{"formula": "amorphous SiO2 with 4.1 OH per nm²", "case": "band of the Si-O stretch of O bonded to Hf and Si (mixed with the antisymmetric Hf-O stretch of O bonded to Hf and Si; the lower in wavenumber of 2 such; one mode per cell) at the reacting site before the step (O)2HfCl2* + H2O → (O)2HfCl(OH)* + HCl (earlier: HfCl4 binds at O-H and loses Cl as HCl, then the grafted group loses Cl as HCl to another O-H), 1.5 nm² cell", "xc": "rev-vdW-DF2", "remark": "one small patch, and a learned potential made the glass", "mean length of the stretching bonds [Å]": 1.616}
{"formula": "β-Si3N4(0001) with 6.0 NH2 and 6.0 NH per nm²", "case": "band of the symmetric C-H stretch of CH2 bonded to C and Si (mixed with the symmetric C-H stretch of CH3 bonded to O; one mode per cell) at the reacting site after the step N-H* + Si(nPr)(OMe)3 → N-Si(nPr)(OMe)2* + MeOH, 1.5 nm² cell", "xc": "PBEsol", "remark": "the product may have lower forms", "mean length of the stretching bonds [Å]": 1.109}
{"formula": "bare Ir(111)", "case": "band of the antisymmetric C-H stretch of CH3 bonded to Ir (2 modes per cell) at the reacting site after the step SiMe3* → SiMe2* + Me* (earlier: SiMe3(NMe2) dissociates at its bond to NMe2), 1.0 nm² cell", "xc": "r²SCAN+rVV10", "remark": "the product may have lower forms", "mean length of the stretching bonds [Å]": 1.093, "Cartesian force constant between the bond's two atoms (along the bond) [eV/Å²]": 30.1}
{"formula": "clean Ru(0001)", "case": "band of the symmetric Ru-C stretch of CH bonded to two C and Ru (mixed with the skeletal bend at CH bonded to two C and Ru; one mode per cell) at the reacting site before the step C5H5* → C5H4* + H* (earlier: Cp is adsorbed alone), 1.0 nm² supercell", "xc": "PBEsol", "mean length of the stretching bonds [Å]": 2.252}